DFT results

low-density amorphous InGaZnO4 (5.24 g/cm³), O atom (bonded to 1 In, 2 Ga and 1 Zn at 1.87 to 2.37 Å), defect-free, quenched sample 6 / HSE06 on r2SCAN geometries (remark: such values missed their lab check; a learned potential made the glass; the sign means little, as η is near 1) / C_Q(¹⁷O): -2.80 MHz
amine-functionalized monoclinic HfO2(001) bearing 3.8 bridging NH2 and 3.8 bridging OH groups per square nanometer, Mo atom (in ClMoO2; bonded to 2 O and Cl, and to 2 O and N of the surface) of the adsorbed product of the step N-H* + MoO2Cl2 → N-MoO2Cl* + HCl, coverage 0.95 per nm² / r2SCAN ΔSCF on r2SCAN+rVV10 geometries (remark: its lab check passed, but had no case like this; the surface is metastable, as it has a lower form; its calibration, in a metal, may not carry over; the product may have lower forms; less sure, as electrons probably drifted into a level that the hole pulls down; functionals disagree widely; less sure for a transition metal in a compound) / molybdenum 3d5/2 ionisation energy referred to the adsorbate-free surface's vacuum level after calibration against a single measured line: 236.44 eV
slab model of the orthorhombic Pca21 Hf0.5Zr0.5O2 (001) surface (free-standing, 6 cation layers), polar axis c, Hf and Zr in alternate planes, with 1 × (NH2⁻ added on the positive face and H⁺ added on the negative face) per 26 Å² cell / r2SCAN+rVV10 (remark: not checked against measurements) / surface energy γ (mean of both faces, relative to the crystal and free NH3 at 0 K): 1.64 J/m² / total energy referenced to the bulk monoclinic (P21/c) crystal and isolated NH3 molecules at T = 0 K: 491.1 meV per cation / polymorph energy of the bulk from which the slab was cut, measured from the monoclinic (P21/c) bulk: 39.3 meV per cation
decomposition of adsorbed CH2CN to adsorbed CH2 and adsorbed CN on Co/Si-terminated CoSi(100) / rev-vdW-DF2 (remark: not checked against measurements) / reaction energy relative to isolated adsorbed species, without coadsorbate interactions: 0.32 eV
gas-phase dissociative ionization e⁻ + ZrH(NHMe)3 → ZrH(NHMe)2 + NHMe⁺ (rearranged) + 2 e⁻ / r2SCAN-D4//ωB97X-D3(BJ) (remark: not checked against measurements) / thermodynamic energy threshold E_thr at 0 K: 10.06 eV
Ge, substitutional Ir, at the measured lattice, charge +1 / DFT-r2SCAN (remark: such values missed their lab check; one k-point can split like atoms by about 0.3 eV) / average initial-state Ge 2p core-level shift (CLS, binding-energy scale) from pristine bulk for 3 atoms in the shell 2.4 Å from the defect center, lower in value of the shell's 2 environments: 0.06 eV / Ge 2p BE shift vs. defect-free bulk in the initial-state approximation (single atom 2.4 Å from the defect centre, higher-valued of 2 environments at this distance): 0.13 eV / average change in germanium 2p binding energy from its perfect-crystal value for 11 atoms 4.0 Å from the defect center (initial-state approximation): 0.16 eV
hydroxylated monoclinic ZrO2(-111), with 4.5 bridging OH per nm², intact adsorbed iPrOH, coverage 0.75 per nm² / r2SCAN on r2SCAN+rVV10 geometries (remark: a bond of the surface opens) / E_vac(with adsorbate) − E_vac(without adsorbate): -0.27 eV
InMe3 adsorbed on Mo(110), with half a layer of O in threefold hollows (2×1), coverage 0.89 per nm², reacted: split into InCH3 (on Mo) and 2 × CH3 (on Mo), 2 In-C bonds opened / vdW-DF2 (remark: not checked against measurements; other products may be lower) / energy change on reactive adsorption of the gas-phase molecule (negative if exothermic): -1.04 eV